## BaB$_{12}$H$_{12}$ [No. 159]
DFT-r2SCAN results
electrons per atom (filled shells, Ba 5p): 6.0
band centre from the valence band top (filled shells, Ba 5p): -10.90 eV
electrons per atom (filled shells, B 2p): 2.4
band centre from the valence band top (filled shells, B 2p): -2.25 eV
electrons per atom (filled shells, H 1s): 1.0
band centre from the valence band top (filled shells, H 1s): -2.38 eV

## GdPdPtIn [No. 186]
DFT-r2SCAN results
electrons per atom (filled shells, Gd 5d): 2.0
band centre from the Fermi level (filled shells, Gd 5d): -2.75 eV
electrons per atom (filled shells, Gd 4f): 7.1
band centre from the Fermi level (filled shells, Gd 4f): -5.30 eV
electrons per atom (filled shells, Pd 4d): 9.3
band centre from the Fermi level (filled shells, Pd 4d): -3.12 eV

## Ba$_{2}$Au$_{3}$Si [No. 25]
DFT-r2SCAN results
electrons per atom (filled shells, Ba 5p): 6.0
band centre from the Fermi level (filled shells, Ba 5p): -13.80 eV
electrons per atom (filled shells, Au 5d): 9.8
band centre from the Fermi level (filled shells, Au 5d): -4.64 eV
electrons per atom (filled shells, Si 3p): 3.6
band centre from the Fermi level (filled shells, Si 3p): -2.32 eV

## Zn$_{2}$FeTa$_{2}$O$_{8}$ [No. 15]
r²SCAN+U results
electrons per atom (filled shells, Zn 3d): 9.9
band centre from the valence band top (filled shells, Zn 3d): -6.03 eV
electrons per atom (filled shells, Fe 3d): 6.1
band centre from the valence band top (filled shells, Fe 3d): -3.30 eV
electrons per atom (filled shells, Ta 5d): 2.3
band centre from the valence band top (filled shells, Ta 5d): -5.46 eV